r2SCAN meta-GGA predicts that a (100)-oriented surface of orthorhombic V₃W₂Mo₃ (Immm) (4.6 Å slab) has a surface energy of 3.57 J/m².
HSE06 hybrid DFT predicts that a (100)-oriented surface of orthorhombic La₃Cu (Pnma) (10.5 Å slab) (remark: doubtful: it includes the strain energy of another functional's geometry) has a surface energy of 0.81 J/m².
r2SCAN meta-GGA predicts that a (110)-oriented surface of orthorhombic Ag₂CdSiSe₂Te₂ (Fmm2) (15.1 Å slab) has a surface energy of 0.34 J/m².
r²SCAN+SOC gives a (10-10)-oriented surface of hexagonal ThPtIn (P-62m) (13.0 Å slab) (remark: doubtful: it includes the strain energy of another functional's geometry) a surface energy of 1.51 J/m².
DFT (PBEsol) gives a (10-10)-oriented surface of hexagonal Sc₆PdSi₂ (P-62m) (18.9 Å slab) a surface energy of 1.35 J/m².
DFT (PBEsol) predicts that a (10-10)-oriented surface of hexagonal Sc₃Pd₂Zn₃ (P-62m) (6.0 Å slab) has a surface energy of 1.63 J/m².
vdW-DF2 gives a (100)-oriented surface of tetragonal CoAg₂Al₂ (I4mm) (11.8 Å slab) (remark: doubtful: it includes the strain energy of another functional's geometry) a surface energy of 0.72 J/m².
DFT (PBEsol) gives a (010)-oriented surface of monoclinic SrFeO₂Cl (C2/m) (7.8 Å slab) (remark: not the ground state) a surface energy of 0.51 J/m².
SevenNet-0 (machine-learned potential) gives a (10-10)-oriented surface of rhombohedral MgLaPd₂ (R-3m) (7.8 Å slab) a surface energy of 0.88 J/m².
HSE06 hybrid DFT gives a (001)-oriented surface of orthorhombic Ti₂VO₆ (Pnnm) (12.4 Å slab) a surface energy of 1.66 J/m².
r2SCAN meta-GGA gives a (110)-oriented surface of cubic AuSnBi (F-43m) (12.1 Å slab) a surface energy of 0.42 J/m².
HISS+SOC gives the (10-10) surface of Ga2AlSb3 (P63mc) (7.5 Å film) (remark: doubtful: it includes the strain energy of another functional's geometry) a surface energy of 0.54 J/m².